| Compound | Space group | System | Method | Remark | Result |
|---|---|---|---|---|---|
| Ba4Ta2O9 | P63/m | neutral Ba vacancy (site 1 of 3), 30-atom cell | PBEsol | doubtful | net spin moment of the cell 0.000 μB; largest spin moment on one atom 0.000 μB |
| BrNSn2 | Pmn2_1, #31 | 2D sheet, 1 layer | PET-MAD-S 1.6+D3(BJ) (machine-learned potential) | - | cleavage energy 0.33 J/m² |
| CdTe3Zn2 | P3m1, #156 | neutral vacant zinc site (site 2 of 2), 24-atom cell | PBE | - | net spin moment of the cell 0.004 μB; largest spin moment on one atom 0.000 μB |
| BiIn | P4/nmm, #129 | lead at the indium position, 1 in 16 | PBE | - | density of states within about 0.4 eV of the Fermi level 0.398 states/eV per atom |